DFT results

wurtzite AlN with Hf on 6.25% of the cation sites and compensating vacancies on 2.08% of the cation sites, stress-free, one quasi-random Al44Hf3N48 cell, uniform polarization reversal through the layered hexagonal structure by r2SCAN+rVV10 (remark: this method missed its lab check; real films switch at far lower fields) -> intrinsic coercive field for forward switching, from the steepest slope of the energy path 23.8 MV/cm, intrinsic coercive field for backward switching, from the steepest slope of the energy path 23.8 MV/cm
gas-phase reaction RuF2 → RuF + F by PBE0-D3(BJ) (remark: not checked against measurements; spin-orbit coupling is treated only roughly) -> bond-breaking enthalpy at 298 K 512.8 kJ/mol, reaction entropy change at 298 K, 1 bar 129 J/(mol K)
monoclinic HfO2 (P21/c), Al on Hf's site next to N on O's site, charge +1, spin 1/2, on the O site with 3 Hf at a mean 2.08 Å, about C1 symmetry, nucleus: Hf with 6 O at 2.06 to 2.24 Å and 1 N at 2.14 Å, 2.14 Å from the atom with the most spin by r2SCAN on HSE06 geometries (remark: this charge is never the stable one; the isotropic part lacks core polarization) -> Hf-177 isotropic HFCC -14.7 MHz, ¹⁷⁷Hf dipolar HFC A_dip (A∥ = A_iso + 2A_dip) -0.73 MHz
GaCl3/β-Ga2O3(010) adsorption system, bare surface, molecular adsorption, coverage 0.73 nm⁻² by ωB97M-V//r2SCAN+rVV10 (remark: not checked against measurements; counts from the monomer, though the vapour can be largely dimers; the surface is metastable, as it has a lower form; at best metastable, as a reacted form is lower in r2SCAN+rVV10) -> adsorbate binding energy Eb (more negative = stronger binding) -2.86 eV
non-crystalline InGaZnO4 formed by cooling at 270 kelvin per picosecond, O atom (bonded to 1 Ga and 2 Zn; to 1 In, 1 Ga and 2 Zn without the defect; 2.46 Å from the defect) at an O vacancy (charge +2; the missing O was bonded to 1 Ga and 2 Zn; nearest metals Zn at 2.2 Å, Zn at 2.4 Å, Ga at 2.5 Å, Ga at 2.7 Å and Ga at 2.7 Å) by DFT (r2SCAN) (remark: such values missed their lab check; a learned potential made the glass; includes a lasting rearrangement of the glass) -> C_Q(¹⁷O) 5.29 MHz, electric field gradient asymmetry parameter 0.19
gas-phase reaction Se(NEtMe)2 → SeH(NEtMe) + MeN=CHMe by ωB97M-V//PBE0-D3(BJ) (remark: not checked against measurements) -> 298 K reaction enthalpy 30.9 kJ/mol, ΔGr at 298 K and 1 bar -23 kJ/mol, ΔGr at 500 K and 1 bar -63 kJ/mol, ΔGr at 700 K and 1 bar -103 kJ/mol
gas-phase reaction Ti(OtBu)4 + SiH4 → TiH(OtBu)3 + SiH3(OtBu) by ωB97M(2)//PBE0-D3(BJ) (remark: not checked against measurements) -> 298 K reaction enthalpy 77.2 kJ/mol
the gas-phase dissociative electron attachment e⁻ + MoCpMe(CO) → MoCpMe⁻ + CO by PBE0-D3(BJ)//ωB97X-D3(BJ) (remark: not checked against measurements; a ground state's spin is unsure) -> thermochemical onset at 0 K 1.39 eV
clean Al(110) surface after uptake of 8.9 H atoms/nm², 0.90 nm² slab cell by r2SCAN+rVV10 (remark: a rebuilt layer, which a real surface needn't reach; this method missed its lab check on level shifts) -> work function 4.72 eV, work function shift with respect to the unmodified surface 0.54 eV
amorphous oxide with a metal composition of In:Ga:Zn = 2:2:1, Ga atom (bonded to 4 O at 1.79 to 1.94 Å), defect-free, melt-quenched sample 1 by LAK on r2SCAN geometries (remark: such values missed their lab check; a learned potential made the glass) -> ⁷¹Ga quadrupole coupling constant (C_Q) 21.8 MHz
single W adatom on W(110) at −1.5% biaxial strain by RPBE (remark: not checked against measurements) -> Ea for hopping along the fast-diffusion direction 0.906 eV
amorphous Al2O3 with 7.2 OH per nm², reaction C3H7Cl2OSi* + H2 → C3H8Cl2OSi + H* at a full inhibitor layer of trichloro(propyl)silane (bound by Si(nPr)Cl3 + H* → SiC3H7Cl2* + HCl; 2.7 per nm²), 1.11 nm² cell, gas at 10 Pa by transition-state theory on r2SCAN+rVV10 (remark: this method missed its lab check on layers' densities and losses; one patch of a glass that a learned potential made; the loss may only thin the layer; the slab has a lower form; with estimated vibrations) -> log10 of the net rate per site in s⁻¹ at 150 °C, for this reaction in the absence of competing ones -24.3, log10 of the net rate per site in s⁻¹ at 250 °C, for this reaction in the absence of competing ones -19.3, log10 of the net rate per site in s⁻¹ at 350 °C, for this reaction in the absence of competing ones -15.9, log10 of the net rate per site in s⁻¹ at 450 °C, for this reaction in the absence of competing ones -13.5
polar orthorhombic HfO2 whose cation sites are 12.5% La and 6.25% Ce, with 3.12% of the O sites vacant to compensate, cell and ions relaxed to zero stress, single Hf26La4Ce2O62 SQS cell, single-domain state, 1 along the long axis, 3 along P measured from the fluorite phase by DFT (r2SCAN) (remark: not checked against measurements; the polar phase is strongly distorted) -> stiffness tensor element c11 313 GPa, stiffness tensor element c22 369 GPa, stiffness tensor element c33 367 GPa, stiffness tensor element c23 133 GPa, stiffness tensor element c13 103 GPa, stiffness tensor element c12 120 GPa
the reaction SiBrCl3* → SiCl3* + Br* on Si-terminated C49-TiSi2(021) (axes a < c < b) by optB88-vdW//rev-vdW-DF2 (remark: the same calculation in rev-vdW-DF2 missed its lab check; the saddle is mainly another motion than the bond's breaking) -> intrinsic activation energy of the surface step, from the adsorbed reactant 0.54 eV, ETS − E(gas-phase reactant) 0.04 eV
the reaction PF2* → PF* + F* on Si-terminated CoSi2(111) by harmonic transition-state theory on RPBE//rev-vdW-DF2 -> log10 of the forward rate constant in s⁻¹ at 200 °C 6.9, log10 of the forward rate constant in s⁻¹ at 300 °C 8.0, log10 of the forward rate constant in s⁻¹ at 400 °C 8.8, log10 of the reverse reaction rate per site in s⁻¹ at unit coverages and 300 °C 1.3
gas-phase dissociation FeCpEt(CO) → FeCp(CO) + C2H5 by PBE0-D3(BJ)//ωB97X-D3(BJ) (remark: not checked against measurements; the double hybrid and the other functionals disagree; a ground state's spin is unsure) -> energy required to break the bond at T = 0 K 1.44 eV